r2SCAN predicts that the magnesium cadmium selenide MgCd3Se4 (R3m, rhombohedral) has a density ρ of 4.986 g cm⁻³, an average nearest-neighbor distance ⟨dNN⟩ of 2.624 Å, an a-axis lattice constant of 4.306 Å, a unit-cell parameter c of 42.15 Å and a mean distance d_avg of the 4 nearest atoms from the Se site of 2.637 Å.
r2SCAN predicts that antiperovskite PbSr3O (+1% biaxial strain in the (110) plane) has a density ρ of 5.757 g cm⁻³, an average nearest-neighbor distance ⟨dNN⟩ of 2.805 Å, a smallest first-neighbour distance of lead of 3.639 Å, a maximum distance from Pb to its first-shell neighbors of 3.691 Å and a lattice strain perpendicular to the (110) planes of -0.392 %.
r2SCAN predicts that the beryllium copper aluminum selenide BeCuAlSe3 (Cm, monoclinic) has a density ρ of 4.633 g cm⁻³, an average nearest-neighbor distance ⟨dNN⟩ of 2.284 Å, an a-axis lattice constant of 12.73 Å, a unit cell dimension b of 3.833 Å, a unit-cell parameter c of 5.476 Å and a cell angle beta (conventional cell) of 115.5 deg.
r2SCAN predicts that Ba2GeO4 (I4/mmm, tetragonal) has a density ρ of 6.567 g cm⁻³, an average nearest-neighbor distance ⟨dNN⟩ of 2.153 Å, an a-axis lattice constant of 3.993 Å, a unit-cell parameter c of 13.05 Å and a mean distance d_avg of the 6 nearest atoms from the Ge site of 1.954 Å. Experiment gives Ba2GeO4 (orthorhombic, Pnma) a density of 5.71 g/cm³.
r2SCAN predicts that the yttrium gallium aluminum phosphide YGa4AlP6 (P3m1, trigonal) has a density ρ of 3.669 g cm⁻³, an average nearest-neighbor distance ⟨dNN⟩ of 2.398 Å, an a-axis lattice constant of 3.910 Å, a unit-cell parameter c of 19.84 Å and an average distance from the P site to its first coordination shell of 2.414 Å.
r2SCAN predicts that the zinc mercury sulfide Zn3HgS4 (P-43m, cubic) has a density ρ of 5.181 g cm⁻³, an average nearest-neighbor distance ⟨dNN⟩ of 2.370 Å, an a-axis lattice constant of 5.520 Å, a Zn–neighbour distance averaged over the 4 closest atoms of 2.348 Å and a Hg–neighbour distance averaged over the 4 closest atoms of 2.530 Å.
PBEsol gives GdKO2 (R-3m) a density ρ of 4.945 g cm⁻³, an average nearest-neighbor distance ⟨dNN⟩ of 2.350 Å, an a-axis lattice constant of 3.542 Å, a unit-cell parameter c of 21.18 Å and a mean distance d_avg of the 2 nearest atoms from the K site of 2.418 Å. In the lab, it shows a density of 5.73 g/cm³ (α-NaFeO2 type, X-ray density) and a = 3.51, c = 18.62 Å (α-NaFeO2 type, X-ray powder diffraction).
r2SCAN gives the calcium rhodium platinum boride Ca2Rh3Pt2B4 (Fmmm, orthorhombic) a density ρ of 8.868 g cm⁻³, an average nearest-neighbor distance ⟨dNN⟩ of 2.298 Å, an a-axis lattice constant of 5.535 Å, a unit cell dimension b of 9.971 Å, a unit-cell parameter c of 11.16 Å and a mean distance d_avg of the 4 nearest atoms from the Pt site of 2.154 Å.
r2SCAN predicts that the beryllium zinc selenide Be3ZnSe4 (Amm2, orthorhombic) has a density ρ of 4.564 g cm⁻³, an average nearest-neighbor distance ⟨dNN⟩ of 2.261 Å, an a-axis lattice constant of 3.736 Å, a unit cell dimension b of 7.489 Å, a unit-cell parameter c of 10.62 Å and a mean distance d_avg of the 4 nearest atoms from the Be site of 2.263 Å.
HSE06 gives SrTiF5 (C2/c) a density ρ of 3.282 g cm⁻³, an average nearest-neighbor distance ⟨dNN⟩ of 2.021 Å, an a-axis lattice constant of 9.447 Å, a unit cell dimension b of 6.844 Å, a unit-cell parameter c of 7.945 Å and a cell angle beta (conventional cell) of 114.8 deg.
r2SCAN gives intermetallic RuPt2Li (P4/mmm, tetragonal) a density ρ of 14.54 g cm⁻³, an average nearest-neighbor distance ⟨dNN⟩ of 2.697 Å, an a-axis lattice constant of 2.716 Å, a unit-cell parameter c of 7.713 Å and a mean distance d_avg of the 12 nearest atoms from the Li site of 2.740 Å.
r2SCAN predicts that V4GeSn3 (Amm2, orthorhombic) has a density ρ of 6.773 g cm⁻³, an average nearest-neighbor distance ⟨dNN⟩ of 2.476 Å, an a-axis lattice constant of 4.112 Å, a unit cell dimension b of 6.474 Å and a mean distance d_avg of the 4 nearest atoms from the V site of 2.490 Å.
HSE06 predicts that MoLuO4F (P-1, triclinic) has a density ρ of 5.270 g cm⁻³, an average nearest-neighbor distance ⟨dNN⟩ of 1.870 Å, an a-axis lattice constant of 5.738 Å, a unit cell dimension b of 6.014 Å, a unit-cell parameter c of 7.045 Å and a mean distance d_avg of the 2 nearest atoms from the F site of 2.174 Å.
r2SCAN predicts that ScCdNi4 (F-43m) (+1% uniaxial strain along [001]) has a density ρ of 8.211 g cm⁻³, an average nearest-neighbor distance ⟨dNN⟩ of 2.534 Å, a smallest first-neighbour distance of nickel of 2.391 Å, a maximum distance from Ni to its first-shell neighbors of 2.426 Å and a mean lateral strain ε_lat of -0.318 %.
r2SCAN predicts that intermetallic Sr2Zn3 (Immm, orthorhombic) has a density ρ of 4.678 g cm⁻³, an average nearest-neighbor distance ⟨dNN⟩ of 2.882 Å, an a-axis lattice constant of 4.453 Å, a unit cell dimension b of 5.926 Å, a unit-cell parameter c of 9.990 Å and a mean distance d_avg of the 15 nearest atoms from the Sr site of 3.617 Å.
r2SCAN gives intermetallic WAl (P-6m2, hexagonal) a density ρ of 11.35 g cm⁻³, an average nearest-neighbor distance ⟨dNN⟩ of 2.758 Å, an a-axis lattice constant of 2.832 Å, a unit-cell parameter c of 4.442 Å and a mean distance d_avg of the 12 nearest atoms from the W site of 2.795 Å.
r2SCAN gives HgGaAlTe3Se (P1) a density ρ of 5.777 g cm⁻³, an average nearest-neighbor distance ⟨dNN⟩ of 2.561 Å, an a-axis lattice constant of 6.121 Å, a unit cell dimension b of 6.162 Å, a unit-cell parameter c of 7.184 Å and a Te–neighbour distance averaged over the 3 closest atoms of 2.702 Å.
r2SCAN predicts that AlGaInBSb4 (Pm, monoclinic) has a density ρ of 5.321 g cm⁻³, an average nearest-neighbor distance ⟨dNN⟩ of 2.509 Å, an a-axis lattice constant of 7.404 Å, a unit cell dimension b of 4.249 Å, a unit-cell parameter c of 7.481 Å and a cell angle beta (conventional cell) of 109.8 deg.
HSE06 predicts that HgZn3S3Se (Pm, monoclinic) has a density ρ of 5.366 g cm⁻³, an average nearest-neighbor distance ⟨dNN⟩ of 2.398 Å, an a-axis lattice constant of 6.512 Å, a unit cell dimension b of 3.938 Å, a unit-cell parameter c of 6.902 Å and a cell angle beta (conventional cell) of 90.37 deg.
r2SCAN predicts that the francium palladium oxide FrPdO2 (Cmcm, orthorhombic) has a density ρ of 5.937 g cm⁻³, an average nearest-neighbor distance ⟨dNN⟩ of 2.232 Å, an a-axis lattice constant of 5.444 Å, a unit cell dimension b of 12.55 Å, a unit-cell parameter c of 5.921 Å and a Pd–neighbour distance averaged over the 4 closest atoms of 1.959 Å.
PBEsol predicts that the hafnium sulfide HfS (I4_1md, tetragonal) has a density ρ of 10.51 g cm⁻³, an average nearest-neighbor distance ⟨dNN⟩ of 2.574 Å, an a-axis lattice constant of 3.367 Å, a unit-cell parameter c of 11.73 Å and a mean distance d_avg of the 6 nearest atoms from the Hf site of 2.576 Å.
r2SCAN predicts that the zirconium titanium carbide ZrTiC (P-62m, hexagonal) has a density ρ of 6.276 g cm⁻³, an average nearest-neighbor distance ⟨dNN⟩ of 2.424 Å, an a-axis lattice constant of 6.422 Å, a unit-cell parameter c of 3.357 Å and a mean distance d_avg of the 12 nearest atoms from the Ti site of 2.658 Å.
HSE06 predicts that Zn2Mg2Na4Sb3As (Fmm2, orthorhombic) has a density ρ of 3.706 g cm⁻³, an average nearest-neighbor distance ⟨dNN⟩ of 2.701 Å, an a-axis lattice constant of 9.199 Å, a unit cell dimension b of 10.12 Å, a unit-cell parameter c of 13.70 Å and an As–neighbour distance averaged over the 8 closest atoms of 2.986 Å.
r2SCAN gives intermetallic La4Ga2Al (R-3m, rhombohedral) a density ρ of 5.783 g cm⁻³, an average nearest-neighbor distance ⟨dNN⟩ of 3.169 Å, an a-axis lattice constant of 5.283 Å, a unit-cell parameter c of 25.73 Å and an average distance from the La site to its first coordination shell of 3.388 Å.
r2SCAN predicts that Al2In3As2NP2 (Cm, monoclinic) has a density ρ of 4.740 g cm⁻³, an average nearest-neighbor distance ⟨dNN⟩ of 2.279 Å, an a-axis lattice constant of 20.59 Å, a unit cell dimension b of 3.989 Å, a unit-cell parameter c of 5.521 Å and a cell angle beta (conventional cell) of 105.3 deg.
r2SCAN predicts that Sc4AgZn (P4/mmm) has a density ρ of 4.565 g cm⁻³, an average nearest-neighbor distance ⟨dNN⟩ of 2.913 Å, an a-axis lattice constant of 3.297 Å, a unit-cell parameter c of 11.81 Å and a mean distance d_avg of the 12 nearest atoms from the Sc site of 3.189 Å.
r2SCAN gives intermetallic FeNi7 (Fm-3m, cubic) a density ρ of 9.064 g cm⁻³, an average nearest-neighbor distance ⟨dNN⟩ of 2.472 Å, an a-axis lattice constant of 6.993 Å and a mean distance d_avg of the 12 nearest atoms from the Ni site of 2.472 Å.
r2SCAN predicts that the cadmium tin oxide Cd2SnO4 (C2/m, monoclinic) has a density ρ of 7.244 g cm⁻³, an average nearest-neighbor distance ⟨dNN⟩ of 2.089 Å, an a-axis lattice constant of 11.05 Å, a unit cell dimension b of 3.268 Å, a unit-cell parameter c of 5.730 Å and a cell angle beta (conventional cell) of 115.5 deg.
HSE06 predicts that AlTlHgSeTe3 (P1, triclinic) has a density ρ of 6.418 g cm⁻³, an average nearest-neighbor distance ⟨dNN⟩ of 2.595 Å, an a-axis lattice constant of 6.107 Å, a unit cell dimension b of 6.130 Å, a unit-cell parameter c of 7.498 Å and a mean distance d_avg of the 4 nearest atoms from the Hg site of 2.809 Å.
r2SCAN predicts that intermetallic CdHfZn4 (P6/mmm, hexagonal) has a density ρ of 9.169 g cm⁻³, an average nearest-neighbor distance ⟨dNN⟩ of 2.646 Å, an a-axis lattice constant of 4.329 Å, a unit-cell parameter c of 6.164 Å and a mean distance d_avg of the 14 nearest atoms from the Cd site of 3.017 Å.
r2SCAN predicts that BAlPSb (R3m, rhombohedral) has a density ρ of 4.046 g cm⁻³, an average nearest-neighbor distance ⟨dNN⟩ of 2.157 Å, an a-axis lattice constant of 3.785 Å, a unit-cell parameter c of 18.91 Å and a mean distance d_avg of the 4 nearest atoms from the B site of 2.237 Å.
r2SCAN gives CaCu2In (P4/mmm) a density ρ of 6.149 g cm⁻³, an average nearest-neighbor distance ⟨dNN⟩ of 2.924 Å, an a-axis lattice constant of 4.567 Å, a unit-cell parameter c of 3.651 Å and a mean distance d_avg of the 12 nearest atoms from the Cu site of 3.026 Å.